Computed values

Formula & Functional & Remark & Closest Si separation at the diffusion saddle point (lowest-barrier hop) [Å] & Elevation above the unadsorbed surface's outermost atom at the activated state of the easiest hop [Å] & net atomic charge from Bader analysis at the saddle of the easiest hop [e] & Adatom spin moment magnitude (Hirshfeld) at the lowest-barrier hopping saddle point [Bohr magnetons] \\
\hline
a single V adatom on bare NiSi(010), in the setting Pnma, whose b is the shortest axis & r²SCAN+rVV10 & probably depends on the cell's size; functionals disagree on its spin; the thin slab distorts; the surface is metastable, as it has a lower form & 2.37 & 1.47 & 0.75 & 3.01 \\